{"formula": "Ag5H4F", "sg": "R-3m", "xc": "Hartree-Fock", "theoretical energy gap [eV]": 6.51}
{"formula": "Li2Ba2ZrS5", "sg": "C2/m", "xc": "DFT-PBEsol", "remark": "doubtful", "total (electronic + ionic) dielectric constant": 33.5}
{"formula": "V2Mo2SSe7", "sg": "#156", "xc": "rVV10", "atomic volume [Å³/atom]": 20.8}
{"formula": "CsTlK2I4", "sg": "#10", "xc": "HISS", "atomic volume [Å³/atom]": 48.0}